hexagonal BiHf3 (P6_3/mmc) was studied in AM05, where its density of states within about 0.2 eV of the Fermi energy equals 1.245 states/eV per atom. Within DFT (PBEsol), rhombohedral BiSnSbSe4 (R3m) (+2% uniaxial strain along [0001], other dimensions held) is found to have a density of states within about 0.2 eV of the Fermi energy of 0.322 states/eV per atom, an E_strained − E_unstrained of 1.953 meV per atom and an axial stress under uniaxial loading (tensile positive) of 1.173 GPa. Within PET-OMat-S (machine-learned potential), Ag3CuIn8 (C222) (remark: doubtful: it relaxed to a cell whose proportions differ from the given one's by over 8%) is found to have an arithmetic mean of the Voigt and Reuss shear moduli of 7.87 GPa, a Young's modulus E in the Hill approximation of 22.44 GPa, a Hill-averaged Poisson ratio of 0.425, a speed of sound (longitudinal, polycrystalline) of 2.754 km/s, a transverse sound velocity vt of the polycrystalline aggregate of 0.993 km/s and a θD^el of 118.7 K. rhombohedral ordered CdS0.6Se0.4 (R-3m) was studied in DFT (PBEsol), where its formation enthalpy equals -0.50 eV atom⁻¹.